Computed values

PBEsol gives ScAgCu2F8 [I-4] (+3.6% biaxial strain in the (001) plane) a net magnetic moment μ of 0.17 μB/atom.